Calculated properties

Within r2SCAN, Mn on the Ge site (Mn(Ge)) (site 1 of 5) in orthorhombic Ge7C in Pmm2 (substitution level 1/56) is found to have a substitution energy of 1.00 eV.
Vanadium on the Ti site in monoclinic magnesium dititanate (MgTi2O5) in C2/c (substitution level 1/12) was studied in PBEsol, where its substitution energy equals 2.36 eV.
In on the Nb site (In(Nb)) in orthorhombic NbPd2 in Immm (substitution level 1/9) was studied in PBEsol, where its substitution energy equals 0.61 eV.
Within r2SCAN-L, Cd on the Mg site (Cd(Mg)) (next to 6 Ga and 6 Mg) in hexagonal Mg2Ga in P-62m (substitution level 1/24) is found to have a substitution energy of -0.04 eV.
Ru on the Cd site (Ru(Cd)) in ilmenite cadmium metastannate (substitution level 1/8) was studied in PBEsol, where its substitution energy equals 2.94 eV.
Si on the N site (Si(N)) in rhombohedral P4N3Cl11 in R3 (substitution level 1/6) was studied in r2SCAN+rVV10 (remark: doubtful: it includes the strain energy of another functional's geometry), where its substitution energy equals 3.38 eV.
Hf on the Ti site (Hf(Ti)) in monoclinic barium orthotitanate (substitution level 1/4) was studied in r2SCAN+rVV10 (remark: doubtful: it includes the strain energy of another functional's geometry), where its substitution energy equals 0.36 eV.
Sb on the Si site (Sb(Si)) (next to 3 Co and 1 Ni) in rhombohedral Hf2CoNiSi2 in R3m (substitution level 1/8) was studied in PBEsol, where its substitution energy equals -0.18 eV.
Within PBEsol, Ir substituting for Pt in LaPtAl in Pnma (1 in 8) is found to have a substitution energy of 0.59 eV.
Within r2SCAN, Hf substituting for Ir in α-Li2IrO3 in C2/m (1 in 6) (remark: doubtful) is found to have a substitution energy of -7.98 eV.
Sc substituting for Nb (8-fold site) in Nb3Ru4In in R-3m (1 in 12) was studied in SevenNet-l3i5 (machine-learned potential), where its substitution energy equals -1.48 eV.
Ta on the Mo site (Ta(Mo)) in trigonal TiNbMo in P3m1 (substitution level 1/9) was studied in r2SCAN, where its substitution energy equals 0.29 eV.